DFT results

At the DFT (r2SCAN) level, the O atom (of those within 4 Å) whose 1s level changes most at an O vacancy holding one H (charge +1) in amorphous In-Ga oxide (In:Ga = 1:2) (remark: such values missed their lab check; a learned potential made the glass; some sites aren't minima in HSE06; some sites include a lasting rearrangement of the glass) shows a mean absolute nuclear quadrupole coupling constant C_Q of oxygen-17 across the 3 sites bonded to 2 indium and 2 gallium neighbours of 2.38 MHz and a mean absolute nuclear quadrupole coupling constant C_Q of oxygen-17 across the 11 sites bonded to 1 indium and 2 gallium neighbours of 5.13 MHz.
According to DFT-PBEsol, a Cu-for-Hf substitution in monoclinic HfO<sub>2</sub> (#14) (charge state -2, 1 unpaired electron, off-center Cu) has an on-site spring constant k<sub>min</sub> of copper in the most compliant direction of 4.1 eV/Å², an on-site force constant of Cu along the intermediate principal axis of 14.5 eV/Å² and a Cu self-force constant along the stiffest principal axis of 19.4 eV/Å².